DFT results

Calculations on beryllium on the boron site adjacent to carbon on the nitrogen site (Be_B–C_N) in BN (boron nitride) (space group F-43m, No. 216) (charge -1, spin 1/2, about C3v symmetry, nucleus: B with 4 N at 1.55 to 1.57 Å, 3.83 Å from the atom with the most spin, mean of 3 alike) with HSE06 yield a ¹¹B quadrupolar coupling constant C_Q of -0.18 MHz, an atomic spin population (Voronoi partitioning) of 0.005 electrons, a s-projected spin magnetization within the atom's PAW sphere of 0.001 electrons and a p contribution to the site's PAW-sphere spin magnetisation of 0.003 electrons.
Calculations on boron on the carbon site adjacent to phosphorus on the silicon site (B_C–P_Si) in β-carborundum (3C polytype, charge +1, spin 1/2, about Cs symmetry, nucleus: B with 1 P at 1.86 Å and 3 Si at 1.95 to 2.02 Å, part of the defect and with the most spin) with r2SCAN on HSE06 geometries (remark: probably depends on the cell's size) yield a ¹¹B quadrupolar coupling constant C_Q of 1.31 MHz and an atomic spin population (Voronoi partitioning) of 0.272 electrons.
Calculations on boron on the silicon site adjacent to an interstitial lithium atom (B_Si–Li_i) in alpha-quartz silicon(IV) oxide (space group P3221, No. 154) (charge -1, spin 1/2, about C1 symmetry, nucleus: B with 4 O at 1.43 to 1.50 Å and 1 Li at 2.42 Å, part of the defect, 4.84 Å from the atom with the most spin) with r2SCAN on HSE06 geometries (remark: this charge is never the stable one) yield a ¹¹B quadrupolar coupling constant C_Q of -0.68 MHz and an atomic spin population (Voronoi partitioning) of 0.000 electrons.
With HSE06, we obtain for boron on the aluminum site adjacent to yttrium on the aluminum site (B_Al–Y_Al) in wurtzite aluminium nitride (charge +1, spin 1/2, about Cs symmetry, nucleus: B with 3 N at 1.46 to 1.53 Å, part of the defect, 2.82 Å from the atom with the most spin) a ¹¹B quadrupolar coupling constant C_Q of 3.57 MHz, a quadrupolar asymmetry parameter η_Q of 0.12, an atomic spin population (Voronoi partitioning) of 0.000 electrons and a p contribution to the site's PAW-sphere spin magnetisation of -0.004 electrons.
With r2SCAN on HSE06 geometries, we obtain for boron on the gallium site adjacent to an interstitial fluorine atom (B_Ga–F_i) in α-gallium mononitride (charge 0, spin 1/2, about Cs symmetry, nucleus: B with 1 F at 1.38 Å and 3 N at 1.62 to 1.63 Å, part of the defect, 3.38 Å from the atom with the most spin) a ¹¹B quadrupolar coupling constant C_Q of 0.74 MHz and an atomic spin population (Voronoi partitioning) of 0.012 electrons.